Calculated properties

Au<sub>5</sub>Sn<sub>2</sub>Ge<sub>2</sub> (space group C2/m, #12) was studied in r²SCAN, where its spectral reflectance R(λ) at 450 nm equals 64 %, its spectral reflectance R(λ) at 550 nm equals 64 %, its spectral reflectance R(λ) at 633 nm equals 65 % and its spectral reflectance R(λ) at 650 nm equals 65 %.

Y<sub>2</sub>PdAg<sub>6</sub> (space group C2/m, #12) was studied in r²SCAN, where its spectral reflectance R(λ) at 450 nm equals 48 %, its spectral reflectance R(λ) at 550 nm equals 51 %, its spectral reflectance R(λ) at 633 nm equals 57 % and its spectral reflectance R(λ) at 650 nm equals 58 %.

Within r²SCAN, Cu<sub>3</sub>Au<sub>2</sub>Ga<sub>2</sub> (space group C2/m, #12) is found to have a spectral reflectance R(λ) at 450 nm of 60 %, a spectral reflectance R(λ) at 550 nm of 67 %, a spectral reflectance R(λ) at 633 nm of 71 % and a spectral reflectance R(λ) at 650 nm of 72 %.

ZrRh<sub>2</sub>Al<sub>5</sub> (space group I4/mmm, #139) was studied in r²SCAN, where its spectral reflectance R(λ) at 450 nm equals 51 %, its spectral reflectance R(λ) at 550 nm equals 48 %, its spectral reflectance R(λ) at 633 nm equals 53 % and its spectral reflectance R(λ) at 650 nm equals 53 %.